Computed values

A (0001) film of Ir3Rh (about 11 Å thick, with Co for the outermost Ir) was studied in r²SCAN, where its magnetic moment per atom equals 0.87 μ_B/atom.
Within LDA, PdCoGe [P4/nmm] is found to have a magnetic moment per atom of 0.18 μ_B/atom.
The (100) surface of Fe2NiAs [I4/mmm] (3.5 Å thick film) was studied in HSE, where its magnetic moment per atom equals 1.72 μ_B/atom.
Within HSE12s, a slab model of the (100) surface of MnAu3 (t ≈ 8 Å, outermost Au atoms replaced with Cu) is found to have a magnetic moment per atom of 1.17 μ_B/atom.
Within GGA-PBEsol, Co5PdCu2O2 [I4/mmm] is found to have a magnetic moment per atom of 0.67 μ_B/atom.
The (100) surface of FeCo5Zn2 [I4/mmm] (5.9 Å thick film) was studied in GGA-PBEsol, where its magnetic moment per atom equals 1.26 μ_B/atom.
Within GAM, the (100) surface of CaCoMnGe2 [I-4m2] (3.9 Å film) is found to have a magnetic moment per atom of 0.93 μ_B/atom.
Within LDA, Fe3Ga2Ge4 [Cmcm] (remark: doubtful: the result may owe much to the strain of another method's geometry) is found to have a magnetic moment per atom of 0.12 μ_B/atom.
rhombohedral chromium triiodide was studied in vdW-DF2, where its magnetic moment per atom equals 0.75 μ_B/atom. When it is measured, the saturation moment per atom is 0.775 μB (BiI3 type).
MnCu3O4 [Fmmm] was studied in WC, where its magnetic moment per atom equals 0.44 μ_B/atom.
Within rVV10, HfZrVTe6 [R3] is found to have a magnetic moment per atom of 0.17 μ_B/atom.
Within HSE, the (110) surface of Zr4CrZn3 [P4/mmm] (9.3 Å thick film) is found to have a magnetic moment per atom of 0.09 μ_B/atom.